Computed values

barium aluminum tantalate [P4/mmm], Ge-on-Al substitution (Ge_Al), site fraction 1/4 by PBEsol (remark: doubtful) → net μ_spin per cell 0.108 Bohr magnetons, highest spin magnetic moment among all atomic sites 0.021 Bohr magnetons